First-principles data

crystal, theory, Hirshfeld charge q_Ni in reactant 1 [e], "N-N bond length (reacting bond, second reactant) [angstrom]", Mayer bond order of the reacting N–N bond in the second reactant, Hirshfeld charge of the reacting N atom in the second reactant [e]
vapor-phase oxidative addition (OA) step Ni(CO)3 + N2H4 → Ni(NH2)2(CO)3, ωB97X-D3(BJ), -0.04, 1.42, 1.08, -0.23